With PBEsol, we obtain for Si: the Si(001) surface with 1 Hf, 1 N and 1 H added, and 1 Si removed, structure 9bde04 an energy from the start of 1.14 eV. Calculations on HfO2: monoclinic HfO2 with 2 Ti and 2 H added, and 2 Hf removed, structure c52a4f with PBEsol yield an energy from the start of -1.22 eV.